orthorhombic CaLaAuSi3 (Fmmm, orthorhombic), neutral vacant Au site by DFT-r2SCAN => net magnetic moment of the vacancy supercell relative to the pristine supercell 0.00 μB
Mg3BN3 (P63/mmc), neutral Mg vacancy by DFT-r2SCAN => net magnetic moment of the vacancy supercell relative to the pristine supercell 1.99 μB
CoSiO3 orthopyroxene, neutral vacant O site by DFT-r2SCAN => net magnetic moment of the vacancy supercell relative to the pristine supercell 0.00 μB
monoclinic LiPdAu2O4 (C2/m, monoclinic), neutral vacant O site by DFT-r2SCAN => net magnetic moment of the vacancy supercell relative to the pristine supercell 0.00 μB
monoclinic Cu2CdSiTeSe3 (Cm, monoclinic), neutral vacant Te site by DFT-r2SCAN => net magnetic moment of the vacancy supercell relative to the pristine supercell 0.00 μB
TlCuHfSe3 (Pnma), neutral Se vacancy by r²SCAN+rVV10 => net magnetic moment of the vacancy supercell relative to the pristine supercell 0.00 μB
tetragonal NaNdW2O8 (I-4, tetragonal), neutral vacant W site by DFT-r2SCAN (remark: 4f moments left out) => net magnetic moment of the vacancy supercell relative to the pristine supercell 2 μB
zinc blende AlAs, neutral vacant Al site by r²SCAN+rVV10 => net magnetic moment of the vacancy supercell relative to the pristine supercell 2.92 μB
orthorhombic Y2TiO5 (Pnma), neutral O vacancy by DFT-HSE06 => net magnetic moment of the vacancy supercell relative to the pristine supercell 0.00 μB
tetragonal Sr2BeSi2O7 (P-421m, tetragonal), neutral vacant Si site by DFT-r2SCAN => net magnetic moment of the vacancy supercell relative to the pristine supercell 0.00 μB
orthorhombic Y2HfN3 (Immm, orthorhombic), neutral vacant N site by DFT-r2SCAN => net magnetic moment of the vacancy supercell relative to the pristine supercell 0.00 μB
monoclinic MoO2, neutral vacant Mo site by DFT-r2SCAN => net magnetic moment of the vacancy supercell relative to the pristine supercell 1.38 μB